Zr3GeO8 in #121, +3.6% shear, axes [001] and [110]
functional: N12
calculated smallest direct gap: 4.361 eV